DFT results

At the LDA level, rutile TiO2 with 1 Al for Ti and 1 F for O in 16 formula units (lowest arrangement found, stress-free, space group Cm, the ideal rutile cell's axes a ≤ b, single domain at 0 K and fixed strain) (remark: the same calculation in r2SCAN+rVV10 missed its lab check; the cell is polar, so this may be a frozen ferroelectric's response; undoped rutile TiO2 comes out much too soft) shows a minimum principal static relative permittivity of 115, an intermediate principal value of the static permittivity tensor of 117 and a largest principal zero-frequency dielectric constant of 245.

At the r2SCAN+rVV10//rev-vdW-DF2 level, splitting of Mo(CO)₆* into Mo(CO)₅* and CO* on the (110) face of molybdenum with preadsorbed hydrogen at 11.4 × 10¹⁴ cm⁻² (surface cell area 1.75 nm²) (remark: the same calculation in rev-vdW-DF2 missed its lab check on clean surfaces' barriers; the top lies below the separated reactants or products) shows an intrinsic activation energy of the surface step, from the adsorbed reactant of -0.02 eV, an E_TS − E(gas-phase reactant) of -4.33 eV and a change in apparent activation energy relative to the clean surface, both measured from the gas phase of 0.82 eV.

According to LAK on r2SCAN geometries, an O atom (bonded to 3 Ga at 1.85 to 1.93 Å) in amorphous In-Ga-O with In:Ga = 1:2 (quenched structure 2, no defects) (remark: such values missed their lab check; a learned potential made the glass) has a ¹⁷O NMR quadrupolar coupling parameter C_Q of 4.47 MHz.

According to rev-vdW-DF2, SiF adsorbed on Rh(111) (remark: this method missed its lab check) has a reaction energy to form it from the gases HF, SiH₄ and H₂ of -3.14 eV.

At the optB88-vdW//rev-vdW-DF2 level, the reaction Co(tmeda)Cl2* + SiH3* → Co(tmeda)Cl* + SiH3Cl* on Co/Si-terminated CoSi(100) (tmeda: tetramethylethylenediamine) (remark: the same calculation in rev-vdW-DF2 missed its lab check; the barrier may be far too high, as the path may not begin at the reactant's lowest pose) shows an E_TS − E_IS, with the reactants adsorbed separately as the initial state of 0.52 eV.

According to r2SCAN+rVV10, the reaction H2O → OH* + H* (dissociative adsorption) on bare Ir(111) (1.02 nm² cell) has a Bader charge of reacting Ir (TS) of 0.24 e, a Bader charge of reacting O (TS) of -1.00 e and a Bader charge of reacting H (TS) of 0.22 e.

At the r2SCAN on r2SCAN+rVV10 geometries level, a C atom (in C2H5S; bonded to 2 H, C and S) of reacted EtSH (split into C2H5S (on Si) and H (on Si)) on clean NiSi(010) slab (Miller indices referred to the Pnma cell with b shortest) (0.89 nm⁻² coverage) (remark: the thin slab distorts; the surface is metastable, as it has a lower form; other products may be lower) shows a ground-state Bader charge of C of -0.07 e, a final-state Bader charge of C, including the core-hole charge of -1.08 e and an adsorbate's uptake of Bader electrons in response to core ionisation (overstates the charge transfer) of 0.58.

At the r2SCAN+rVV10 level, a neutral In atom on Al's site in clean (11-20) AlN (1.07 nm² supercell) (remark: its k-points omit Γ, so the gap may be too wide) shows a highest occupied level of the slab (with In in the fifth atomic layer, relative to vacuum) of -6.12 eV and a lowest unoccupied level of the slab (with In in the fifth atomic layer, relative to vacuum) of -2.07 eV.